Computed values

formula  space group  case  theory  ionization potential (IP) [eV]
Ag2HgSnSeS3  Cm, monoclinic  (110) facet, outermost layer half a plane of Hg, subsurface Se, from the bulk band edges  HSE06  5.87
LaNiBi  F-43m, cubic  (111) facet, outermost layer La, subsurface Ni, from the bulk band edges  HSE06  2.73
BiMoO4F  C2/m, monoclinic  (001) facet, outermost layer Bi, subsurface O2F, from the bulk band edges  HSE06  7.52
beta-ZnB4O7  -  (100) facet, outermost layer O, subsurface B, from the bulk band edges  r²SCAN  9.90
Ba3Cr2S6  R-3c, rhombohedral  (11-20) facet, outermost layer 2 Ba, subsurface 2 S, from the bulk band edges  r²SCAN  3.38
CuInSeS  I212121, orthorhombic  (011) facet, outermost layer Cu, subsurface S, from the bulk band edges  r²SCAN  5.19
AgBi3O6  P2/m, monoclinic  (100) facet, outermost layer half a plane of O, subsurface Bi, from the bulk band edges  HSE06  6.14
UO2(OH)2  Cmce  (111) surface, ending in H over O, from the bulk band edges  HSE06  7.81
ordered Hf0.5Ti0.5O2  Cmmm, orthorhombic  (010) facet, outermost layer O, subsurface HfTiO2, from the bulk band edges  HSE06  8.24
antiperovskite Na3OCl  -  (210) facet, outermost layer NaCl, subsurface Na2O, from the bulk band edges  HSE06  5.20
BaZnO2  P3121, trigonal  (10-10) facet, outermost layer O, subsurface Ba, from the bulk band edges  r²SCAN  4.48
C6H12CaMnO12  C2/c, monoclinic  (10-1) facet, outermost layer H (out of 3 H), subsurface 2 H (out of 3 H) and C, from the bulk band edges  HSE06  6.06
stannite Cu2HgGeS4  I-42m, tetragonal  (101) facet, outermost layer half a plane of Hg, subsurface S, from the bulk band edges  r²SCAN  4.96
Mg2InSbO6  R3, rhombohedral  (11-20) facet, outermost layer O, subsurface O and O, from the bulk band edges  HSE06  8.74
BaGe2O5  Cmce, orthorhombic  (133) facet, outermost layer 2 O (out of Ba2O10), subsurface Ba2O8 (out of Ba2O10) and 4 Ge, from the bulk band edges  HSE06  7.84
Cu2SiSeS2  Imm2  (100) surface, ending in Cu2SiSeS2 over Cu2SiSeS2, from the bulk band edges  HSE06  5.62